Cr13CoIr2 (P4/mmm, no. 123) by MACE-MPA-0 (machine-learned potential) → ΔEf 0.06 eV per atom
PbBF5 (Pmn21) by WC → ΔEf -2.74 eV per atom
PbZn2SSe2 (P3m1) by PBEsol → ΔEf -0.45 eV per atom
Ag3HfRh8 (P3m1, no. 156) by r2SCAN → ΔEf -0.05 eV per atom